First-principles data

| crystal | space group | case | observed | functional | remark | result |
|---|---|---|---|---|---|---|
| Ga1 Lu1 O3 | P3m1, #156 | (0001) plane strained biaxially by -1.2% | - | GW (G0W0@PBE) | doubtful | theoretical Eg^dir 0.260 eV |
| Al1 Rh1 Ru1 Ta1 | P4mm, #99 | - | - | DFT (PBEsol) | - | density of electronic states g(E) within roughly 0.2 eV on either side of the Fermi level 0.578 states/eV per atom; average Fermi velocity 4.289 10⁵ m/s; Voigt–Reuss–Hill shear modulus 94.03 GPa; E_Hill 248.9 GPa; elastic constant C11 351.0 GPa; elastic constant C12 151.7 GPa |
| Al2 Hf1 Mg1 O6 | Pmma, #51 | Pmma atomic arrangement with 33% mixed pairs | - | DFT (PBEsol) | doubtful: it includes the strain energy of another functional's geometry | energy relative to the ordered Imm2 structure 37.05 meV atom⁻¹ |
| Sn2 Y1 | Fd-3m, #227 | - | - | rSCAN | - | density of electronic states g(E) within roughly 0.2 eV on either side of the Fermi level 0.817 states/eV per atom |
| Fe3 Ni3 Pt2 | P4mm, #99 | - | - | EAM (force field) | - | lowest optical-branch frequency at the BZ center (negative for an imaginary mode) 92.10 cm-1 |
| Ga3SbAs2 | P3m1 | - | - | SCAN | - | theoretical band-gap energy 0.00 eV |
| B1 In2 N4 Sc1 | Pm, #6 | - | - | DFT (PBE) | - | orientationally averaged effective hole mass (harmonic average) 0.826 mₑ |
| Cs1 I1 | Fm-3m, #225 | (001) plane strained biaxially by +3% | unstrained Cs1 I1 (CsCl type, Pm-3m): electron mass 0.42 m_e (band mass, not polaron mass) | PBE+D3(BJ) | - | effective mass of electrons 0.36 mₑ |